DFT results

We ran HSE06 on an O atom (bonded to 1 H at 0.98 Å, 1 Si at 1.64 Å and 1 Hf at 2.30 Å; bonded to the added H; 0.7 Å into the amorphous SiO2 from the interface) at an O vacancy with added H (charge +3; 1.4 Å into the amorphous SiO2 from the interface) in a stack of layer of (100)-oriented o-Hf₀.₅Zr₀.₅O₂ with an amorphous SiO₂ underlayer (remark: one small model of the interface; the alloy is an ordered stand-in; includes a wider rearrangement of the stack; atoms move off their sites; the passivant doesn't stay bonded at the defect) and found that its ground-state O partial charge from intrinsic atomic orbitals is -0.78 e. We ran HSE06 on an O atom (bonded to 1 Ga at 1.94 Å and 3 Zn at 1.98 to 2.09 Å; 2.9 Å from the defect's centre; 2.2 Å into the amorphous InGaZnO4 from the interface) at interstitial O (charge -2; 1.8 Å into the amorphous InGaZnO4 from the interface) in a stack of a-SiO₂/a-InGaZnO₄ stack (remark: one small model of the interface; includes a wider rearrangement of the stack) and found that its ground-state O partial charge from intrinsic atomic orbitals is -1.18 e. We ran HSE06 on an O atom (bonded to 1 Al at 1.86 Å and 2 In at 2.02 to 2.15 Å; 4.6 Å from the defect's centre; 0.6 Å into the amorphous In3GaZn2O8 from the interface) at an O vacancy (charge 0; 1.2 Å into the amorphous Al2O3 from the interface) in a stack of a-Al₂O₃/a-In₃GaZn₂O₈ stack (remark: one small model of the interface) and found that its ground-state O partial charge from intrinsic atomic orbitals is -0.87 e. When an O atom (bonded to 4 Al at 1.81 to 2.04 Å; 4.4 Å from the defect's centre; 4.1 Å into the amorphous Al2O3 from the interface) at an O vacancy (charge +2; 3.1 Å into the amorphous Al2O3 from the interface) in a stack of a-HfO₂/a-Al₂O₃ stack is calculated with HSE06 (remark: one small model of the interface; atoms move off their sites; the defect has rebonded away from its first site), the ground-state O partial charge from intrinsic atomic orbitals is -0.86 e. We ran HSE06 on an O atom (bonded to 1 Al at 1.79 Å, 1 Ga at 1.90 Å and 1 Zn at 1.97 Å; 4.3 Å from the defect's centre; 1.8 Å into the amorphous InGaZnO4 from the interface) at an O vacancy with added 2 Cl (charge 0; 0.4 Å into the amorphous InGaZnO4 from the interface) in a stack of a-Al₂O₃/a-InGaZnO₄ stack (remark: one small model of the interface; includes a wider rearrangement of the stack) and found that its ground-state O partial charge from intrinsic atomic orbitals is -0.95 e. We ran HSE06 on an O atom (bonded to 1 C at 1.42 Å and 1 Si at 1.62 Å with an angle of 138°; 3.0 Å from the defect's centre; 0.6 Å into the amorphous SiO2 from the interface at the C face (000-1) of 4H-SiC) at interstitial H (charge +1; 0.2 Å into the amorphous SiO2 from the interface at the C face (000-1) of 4H-SiC) in a stack of 4H-SiC substrate with its polar faces covered by nitrided SiO₂ (remark: one small model of the interface) and found that its ground-state O partial charge from intrinsic atomic orbitals is -0.67 e.